DFT results

compound, space group, system, method, remark, ionization potential [eV], experiment
2H-tin disulfide, P-3m1, "sheet, 3 monolayers", PBE+D3(BJ), -, 6.67, "SnS2 (P-3m1): ionisation energy 6.44 eV (single crystal, 300 K, slight surface contamination, possible band bending, XPS)"
BaYbPBr, R3m, "(11-20) surface, 4.4 Å film", HSEsol, 4f levels left out, 3.81, -
lead(II) oxide (PbO), Pmn2_1, "sheet, 1 ML", LDA, -, 5.01, -
wurtzite InAs, P63mc, "(10-10) surface, 14.9 Å film", vdW-DF-cx, -, 4.92, InAs (F-43m): ionisation energy 5.31 eV (photothreshold)
HfSSe, P3m1, "sheet, 2 monolayers", vdW-DF-cx, doubtful, 5.54, -
mercury telluride (HgTe), -, "(110) film, around 7 Å in thickness", HSE06@PBE, -, 5.35, -
aluminum oxychloride (AlOCl), Pmmn, "sheet, 3 monolayers", PBE+D3(BJ), -, 7.85, -
stishovite (silica), -, "(001) face, d_slab = 8.1 Å", HSE06@PBE, -, 8.27, SiO2 (amorphous): ionisation energy 9.4 eV